## nickel scandium fluoride (NiScF6) (R-3)
r2SCAN+U results
calculated least direct gap: 1.93 eV

## Zr5Ge3Si (P6_3/mcm)
r2SCAN results
remark: the crystal is unstable
energy given off on taking up H2: 2.66 eV per molecule

## Mg-Ti-Ni compound MgTiNi4 (F-43m)
r2SCAN results
net moment: 0.00 μB/atom

## SrMnO4 (I41/amd)
r2SCAN results
largest atomic moment: 0.81 μB
magnetisation: 0.13 T
size of the spin polarisation at Fermi level: 100 %
lead of parallel spins over the best other order: 19 meV per magnetic atom

## K2SiB6P (R-3m)
r2SCAN+rVV10 results
volume: 14.2 Å³/atom

## FeKCs2F6 double perovskite
DFT (r2SCAN) results
band gap of the r2SCAN run from which G0W0 starts: 2.85 eV

## Ti3RbO5N (Immm)
r2SCAN+rVV10 results
net moment: 0.00 μB/atom

## barium strontium iron oxide (BaSrFe4O8) (P-31m)
r2SCAN results
energy of formation: -2.18 eV/atom